First-principles data

Within MS1, Sc substituting for Ca in Ca2SnO4 (Pbam) (1 in 8) (remark: doubtful: it includes the strain energy of another functional's geometry) is found to have a substitution energy of 0.4 eV. A neutral vacant aluminum site (Va_Al) in SrAg2Al3 (P6/mmm) (36-atom cell, from the pure elements) was studied in r2SCAN meta-GGA, where its formation energy equals 1.3 eV. Within HSE06+D3(BJ), an ultrathin sheet of TaMoS2Se2 (Pmc21) (2 layers) (remark: doubtful) is found to have a work function of 5.9 eV. Within r2SCAN meta-GGA, a neutral vacant rhodium site (Va_Rh) in MgRh2Ga4 (P42/mnm) (28-atom cell) is found to have a mean outward shift of the defect site's first shell of neighbours of -0.016 Å and a largest shift of a host atom of 0.277 Å. Within HSE06 hybrid DFT, lead at a substitutional site (Pb_Al) (site 1 of 4) in aluminum (Al) (P31m) (1 in 54) (remark: doubtful) is found to have a density of states within about 0.4 eV of the Fermi level of 0.400 states/eV per atom. Within DFT (PBEsol), iron replacing cobalt (Fe_Co) in LaCo2 (Fd-3m) (1 in 16) is found to have a substitution energy of 0.2 eV. Within PBEsol+SOC, the (110) surface of USeTe (Pnma) (3.7 Å film) is found to have an ionization potential of 4.7 eV. A neutral vacant zirconium site (Va_Zr) (site 1 of 3) in Zr8NO3 (C2/m) (36-atom cell, from the pure elements) was studied in r2SCAN meta-GGA, where its formation energy equals 3.4 eV. Within DFT-LDA, ordered Ga0.4Al0.6As0.6Sb0.4 (I-4m2) is found to have a calculated band gap of 0.7 eV. Within MACE-MPA-0 (machine-learned potential), ordered Cs2SeTe0.5S1.5 (P1) is found to have a volume of 40 Å³/atom. Arsenic replacing sulfur (As_S) (site 4 of 8) in ZrSn3S8 (P3m1) (1 in 24) was studied in HSE06+D3(BJ) (remark: doubtful: a hybrid seldom loses a moment, so this one has probably kept a false state from its start), where its calculated widest gap near the Fermi level equals 1.140 eV, its calculated gap between filled and empty levels equals 0.000 eV, its net spin moment of the cell equals 0.000 μB and its largest spin moment on one atom equals 0.000 μB. Within DFT (PBEsol), a slab cut parallel to the (100) plane of strontium peroxide (SrO2) (about 10 Å thick, with Se for the outermost O) is found to have a mean distance to the nearest neighbour of 1.954 Å, a height between the outermost atoms of 10.08 Å and a distance from a replaced site to the nearest atom of the rest of the film of 1.934 Å. Tin replacing bismuth (Sn_Bi) (site 1 of 3) in ordered Hf0.25Zr0.75Bi (Pmmn) (1 in 16) was studied in r2SCAN+rVV10, where its substitution energy equals 0.1 eV. Within HSE06 hybrid DFT, nitrogen replacing carbon (N_C) in Ti6GaC (R-3) (1 in 4) is found to have a density of states within about 0.4 eV of the Fermi level of 0.565 states/eV per atom. A neutral Zr-on-Ti antisite (site 3 of 5) in Zr2Ti6Si7Ge (Cm) (32-atom cell) was studied in r2SCAN meta-GGA, where its density of states within about 0.4 eV of the Fermi level equals 0.356 states/eV per atom. Within HSE06 hybrid DFT, BaAu2InSn (I-4m2) is found to have a calculated band gap of 0.0 eV.